With DFT (LDA), we obtain for YTi<sub>2</sub>Ga<sub>2</sub> intermetallic [I4/mmm] a near-Fermi-level density of states (DOS, window half-width ≈ 0.2 eV) of 1.254 states/eV per atom, a spin polarization near the Fermi level of -5.44 % and a maximum atom-resolved spin moment of 0.427 Bohr magnetons.
Calculations on double perovskite Ca<sub>2</sub>CrSbO<sub>6</sub> with DFT-PBEsol (remark: doubtful) yield a directional harmonic mean hole mass ⟨1/m<sub>h</sub>*⟩⁻¹ of 2.443 m₀.
Calculations on S replacing N (S<sub>N</sub>) (next to 3 Hf and 3 Zr) in Hf<sub>2</sub>Zr<sub>2</sub>VN<sub>5</sub> (hafnium zirconium vanadium nitride) [R-3m] (1 in 20) with MACE-MPA-0 (machine-learned potential) yield a substitution energy of 2.1 eV.
Calculations on a (110)-oriented surface of Cs<sub>2</sub>Rh<sub>2</sub>NiS<sub>4</sub> (cesium rhodium nickel sulfide) [Fmmm] (5.1 Å film) with DFT-r2SCAN yield a total magnetic moment per atom of 0.2 μB per atom.
With SevenNet-0+D3(BJ) (machine-learned potential), we obtain for CsRb<sub>3</sub>Li<sub>4</sub>Si<sub>2</sub>O<sub>8</sub> [P1] a formation energy from the elements of -2.3 eV/atom.
Calculations on Sr<sub>2</sub>Ca<sub>6</sub>SiGe<sub>3</sub> [Pm] with PET-OMat-S+D3(BJ) (machine-learned potential) yield a formation energy from the elements of -0.6 eV/atom.
With DFT-HSE06, we obtain for Zn replacing Al (Zn<sub>Al</sub>) (site 2 of 7) in Hf<sub>5</sub>Al<sub>11</sub> intermetallic [P4mm] (1 in 22) (remark: doubtful: it includes the strain energy of another functional's geometry) a substitution energy of 0.1 eV.
Calculations on a (10-10)-oriented surface of Sc<sub>2</sub>C (scandium carbide) [P-3m1] (5.7 Å film) with DFT-HSE06 yield a computed energy band gap of 0.0 eV.
Calculations on a neutral Cd-on-Hg antisite defect (Cd<sub>Hg</sub>) (site 2 of 2) in Cd<sub>2</sub>Hg<sub>3</sub>Te<sub>5</sub> (cadmium mercury telluride) [Cm] (30-atom cell, from the pure elements) with rev-vdW-DF2 yield a formation energy E<sub>f</sub> of -0.6 eV.
With DFT-r2SCAN, we obtain for AuAg<sub>2</sub>SiSe<sub>4</sub>(100) [I-42m] (8.7 Å film) a surface energy per unit area of 0.3 J m-2.
Calculations on TaAu<sub>2</sub>Cu intermetallic [P4/mmm] with r²SCAN+SOC yield a near-Fermi-level density of states (DOS, window half-width ≈ 0.2 eV) of 0.507 states/eV per atom and a ⟨v<sub>F</sub>⟩ of 6.546 10⁵ m/s.
With DFT-r2SCAN, we obtain for a neutral Si interstitial (Si<sub>i</sub>) in X2-Sc<sub>2</sub>SiO<sub>5</sub> [C2/c] (32-atom cell) a maximum atomic displacement in the host lattice of 0.720 Å.
Calculations on Re replacing Sr (Re<sub>Sr</sub>) (6-fold site) in Sr<sub>3</sub>SiO<sub>5</sub> [P4/ncc] (1 in 12) with DFT-r2SCAN (remark: doubtful: two programs disagree under PBEsol) yield a maximum atom-resolved spin moment of 2.512 Bohr magnetons.
Calculations on Ge replacing Sb (Ge<sub>Sb</sub>) (next to 6 Zr) in HfZrBiSb (hafnium zirconium bismuth antimonide) [P-3m1] (1 in 8) with r²SCAN+SOC yield a near-Fermi-level density of states (DOS, window half-width ≈ 0.4 eV) of 0.389 states/eV per atom.
Calculations on Ag<sub>2</sub>HgGeS<sub>3</sub>Se(010) [Cm] (15.9 Å film) with DFT (LDA) yield an ionization potential of 6.2 eV.
With MACE-MPA-0 (machine-learned potential), we obtain for BaSrZr<sub>2</sub>As<sub>4</sub>O<sub>16</sub> [C2/m] a polycrystalline shear modulus in the Voigt-Reuss-Hill approximation of 29.76 GPa, a polycrystalline Young's modulus (Hill) of 74.28 GPa, a highest Γ-point phonon frequency of the simulation cell of 890.3 cm⁻¹, an isotropic Poisson ratio (VRH) of 0.248, a polycrystalline P-wave velocity of 4.677 km s⁻¹ and a transverse wave speed c<sub>T</sub> in a polycrystalline solid of 2.707 km s⁻¹.